Computed values

single hafnium atom substituted into the molybdenum lattice 4.6 Å beneath the (100) face | rev-vdW-DF2 (remark: this method missed its lab check on pure metals) | substitution energy E_sub (Hf on the Mo site, elemental solid reference states): -0.09 eV
substitutional Ir on the Ti site 1.0 Å below the Si-terminated C49-TiSi2(021) surface, axes labelled so that a < c < b | r²SCAN+rVV10 on rescaled rev-vdW-DF2 geometries (remark: the same calculation in rev-vdW-DF2 missed its lab check on pure metals; the real surface would probably be partly covered by its own adatoms) | substitution energy E_sub (Ir on the Ti site, elemental solid reference states): 0.46 eV | segregation energy relative to the equivalent site 4.5 Å below the surface (negative if this site is favored): -1.87 eV
Zr in place of one Cu atom 3.7 Å below the Cu(110) surface | RPBE on rescaled rev-vdW-DF2 geometries (remark: the same calculation in rev-vdW-DF2 missed its lab check on pure metals) | substitution energy E_sub (Zr on the Cu site, elemental solid reference states): 0.43 eV
Rh substituting for one Si atom at a depth of 5.3 Å in Si-terminated ZrSi2(021), axis convention c < a < b, Rh does not stay on the substitutional site | rev-vdW-DF2 (remark: this method missed its lab check on pure metals) | substitution energy E_sub (Rh on the Si site, elemental solid reference states): 0.54 eV
Bi substituting for W in amorphous W4N, arithmetic mean over sites | RPBE on r²SCAN geometries (remark: not checked against measurements; a learned potential made the glass) | substitution energy relative to bulk Bi and bulk W: 2.74 eV
Ag substituting for one Ti atom 2.2 Å below the (100) surface of TiN | RPBE on rescaled rev-vdW-DF2 geometries (remark: the same calculation in rev-vdW-DF2 missed its lab check on pure metals; run without spin, though it may be magnetic) | substitution energy E_sub (Ag on the Ti site, elemental solid reference states): 6.17 eV | segregation energy relative to the equivalent site 4.2 Å below the surface (negative if this site is favored): -0.36 eV
one Sb atom filling a single Ti vacancy 3.8 Å beneath the Si/Ti-terminated (0001) facet of Ti5Si3 | r²SCAN+rVV10 on rescaled rev-vdW-DF2 geometries (remark: the same calculation in rev-vdW-DF2 missed its lab check on pure metals; the slab may have a lower magnetic state) | formation energy of substitutional Sb at the Ti site relative to SbH3(g) − 3/2 H2(g) and Ti(s): 2.02 eV
isolated Ir impurity on an outermost-layer site of the (0001) surface of ferromagnetic Co | BEEF-vdW on rescaled rev-vdW-DF2 geometries (remark: the same calculation in rev-vdW-DF2 missed its lab check on pure metals) | ΔE for host + Ir(s) → host with Ir replacing one Co + Co(s, ferromagnetic): -0.07 eV | segregation energy relative to the equivalent site 4.0 Å below the surface (negative if this site is favored): -0.20 eV